Within r²SCAN, CaAgTi(PO4)3 (space group R3c) is found to have a V<sub>zz</sub> at the Ag nucleus of 2.80 ×10²¹ V/m², an EFG asymmetry (Ag) of 0.00, a V<sub>zz</sub> at the Ca nucleus of -4.68 ×10²¹ V/m², an EFG asymmetry (Ca) of 0.00, an abs(C<sub>Q</sub>) for Ca of 4.61 MHz and a highest-frequency Ca NQR line of 0.989 MHz.
Ce(IO3)2F2 (space group Pna2_1) was studied in r²SCAN+SOC, where its spin-orbit-induced spin splitting in the valence band equals 7 meV and its conduction-band spin splitting Δ<sub>c</sub> equals 4 meV.
Within r²SCAN, trigonal EuK<sub>3</sub>Sb<sub>2</sub>O<sub>6</sub> (space group P-3m1, No. 164) is found to have an electron effective mass for density of states calculations of 5.2 m_e, an effective conduction band density of states (300 K) of 3e+20 cm⁻³, a gap to the next-higher conduction band in the same spin channel of 2.56 eV, a separation between the spin-up and spin-down conduction band minima of 2.62 eV, a hole mass of 4.1 m_e and a valence-band density-of-states effective mass of 6.0 m_e.
orthorhombic SnAu<sub>2</sub>La<sub>2</sub> (space group Immm, No. 71) was studied in r²SCAN, where its calculated energy gap including spin-orbit interaction equals 0.00 eV.
Within r²SCAN, V3RhN (space group Pm-3m) is found to have a CIELAB lightness L* of 81, an a* coordinate in CIELAB color space of 3, a colour coordinate b* of -1 and a metric chroma C*<sub>ab</sub> of 3.
HgZnPdF6 (space group P-31c) was studied in r²SCAN shifted to the HSE06 gap, where its refractive index perpendicular to the c axis at 589 nm equals 1.73 and its index of refraction along c at a wavelength of 589 nm equals 1.69.
triclinic C<sub>12</sub>H<sub>11</sub>Br<sub>2</sub>NO<sub>2</sub> (space group P-1, No. 2) was studied in r²SCAN+rVV10, where its calculated E<sub>g</sub> equals 2.22 eV.
Within r²SCAN, Y5Ru4Ga (space group P4/mmm) is found to have an optical dielectric constant (real part, 633 nm) of -1.6 and an optical dielectric constant (imaginary part, 633 nm) of 12.
Within r²SCAN+rVV10, BaGeSb (space group P-6m2) is found to have an unscreened plasma energy of the conduction electrons of 4.45 eV, a minimum unscreened ħω_p over polarizations of 3.60 eV, an energy of the lowest-lying plasmon of 10.94 eV, a solar absorptance of an opaque sample of 53 %, a light transmittance τ<sub>v</sub> of a 10 nm layer of 31 % and a spectral width of the indefinite-permittivity range of 0.00 eV.
Ca3Pd2Ag4 (space group C2/m) was studied in r²SCAN, where its formation energy equals -0.36 eV atom⁻¹.
Mn3CrSe6 (space group R3) was studied in r²SCAN, where its chromium site moment equals 3.07 μ_B.
Within r²SCAN, cubic RhScSr<sub>2</sub>O<sub>6</sub> (space group Fm-3m, No. 225) is found to have a saturation magnetic polarisation J<sub>s</sub> of 0.18 T and a spin polarisation at the Fermi level of -100 %.